r2SCAN meta-GGA predicts that H interstitial in amorphous InGaZnO4 (charge -1, with H bonded to In at 1.81 Å, In at 2.02 Å, and 2.61 Å from the nearest O) (remark: a learned potential made the glass; this method's wavenumbers just missed their lab check) has a largest harmonic wavenumber of the hydrogen vibrations of 1538 1/cm and a Bader net charge on hydrogen of -0.44 e. r²SCAN+rVV10 predicts that the reaction O-HfCl3* + NH3 → O-HfCl2(NH2)* + HCl (co-reactant's ligand exchange; following O-H* + HfCl4 → O-HfCl3* + HCl; the grafted Hf is bonded to one O and one OH of the surface) on α-cristobalite SiO2(101) with 4.9 single silanols per nm² (1.63 nm² cell) has a d_Hf-N (new bond, final state) of 2.04 Å.